First-principles data

According to HSE06+D3(BJ), Sb₂S₂Te (R-3m, No. 166) (remark: doubtful: it includes the strain energy of another functional's geometry) has a ΔE_f of -0.16 eV/atom.
According to SCAN+rVV10, Pb₂ZnSnS₄ (Pmm2, No. 25) (remark: doubtful: it includes the strain energy of another functional's geometry) has a ΔE_f of -0.52 eV/atom.
At the DFT (PBEsol) level, KNaHOCl (Pm, No. 6) shows a ΔE_f of -1.58 eV/atom.
At the DFT-LDA level, InAl₃P₂As₂ (Cmm2, No. 35) (remark: doubtful: it includes the strain energy of another functional's geometry) shows a ΔE_f of -0.44 eV/atom.
According to MACE-MPA-0 (machine-learned potential), BaCuBSe₃ (C2/m, No. 12) has a ΔE_f of -0.75 eV/atom.
At the PET-MAD-S 1.6 (machine-learned potential) level, LaLu₃Se₄F₄ (Imm2, No. 44) shows a ΔE_f of -3.12 eV/atom.
At the HSE06 hybrid DFT level, Mg₂AuIn (P4/mmm, No. 123) (remark: doubtful: it includes the strain energy of another functional's geometry) shows a ΔE_f of -0.31 eV/atom.
At the TPSS level, In₄NP₂As (Pm, No. 6) (remark: doubtful: it includes the strain energy of another functional's geometry) shows a ΔE_f of -0.03 eV/atom.
At the HSE06 hybrid DFT level, MgY₃C (Pm-3m, No. 221) shows a ΔE_f of -0.31 eV/atom.
According to HSE06 hybrid DFT, BaSrZn₃O₅ (Amm2, No. 38) has a ΔE_f of -1.78 eV/atom.
According to r2SCAN+rVV10, NaHSe (Amm2, No. 38) (remark: doubtful: this method may have relaxed the cell to another structure than the given one) has a ΔE_f of -0.66 eV/atom. As measured, NaHSe (II, R-3m) has a formation enthalpy of -116.3 kJ/mol.
At the HSE06 hybrid DFT level, Cd₂Ge₂P₃Sb (C2, No. 5) shows a ΔE_f of -0.10 eV/atom.
At the HSE06 hybrid DFT level, AuInSn2 (P4mm) shows a ΔE_f of 0.02 eV/atom.
According to RPA@PBEsol, Mn2RuSi (Pmmm) (remark: doubtful: it includes the strain energy of another functional's geometry) has a ΔE_f of -0.33 eV/atom.
According to r2SCAN meta-GGA, Cd₂SnPbBi₄ (I-4, No. 82) has a ΔE_f of 0.07 eV/atom.
At the DFT-LDA level, MgCd₃Zn₂Se₆ (P3m1, No. 156) (remark: doubtful: it includes the strain energy of another functional's geometry) shows a ΔE_f of -0.66 eV/atom.
At the HSE06 hybrid DFT level, MgZr₂Sn (I4/mmm, No. 139) shows a ΔE_f of -0.37 eV/atom.
At the r2SCAN+SOC level, Mg₂AuCu (Fm-3m, No. 225) shows a ΔE_f of -0.36 eV/atom.
According to GAM, CaAuGe (P63/mmc) (remark: doubtful: it relaxed to a cell whose proportions differ from the given one's by over 8%) has a ΔE_f of -0.33 eV/atom.
At the rVV10 level, HfP2O6F2 (P-3m1) shows a ΔE_f of -2.82 eV/atom.
According to HSE06 hybrid DFT, Mg₂CoCu₃ (R-3m, No. 166) has a ΔE_f of 0.15 eV/atom.
According to RPA@r2SCAN, MgTiAuZn (F-43m, No. 216) has a ΔE_f of -0.31 eV/atom.
At the DFT (PBEsol) level, ZrPS (P4/nmm, No. 129) shows a ΔE_f of -1.39 eV/atom.
According to PET-OMat-S (machine-learned potential), YIrP (P-62m, No. 189) has a ΔE_f of -1.15 eV/atom.